Computed values

Within DFT-HSE06, NaAgLiRhH6 (space group F-43m, #216) (remark: doubtful: it includes the strain energy of another functional's geometry) is found to have an E_mix (ref. Na2LiRhH6 and Ag2LiRhH6, both Fm-3m) of -6.890 meV/atom.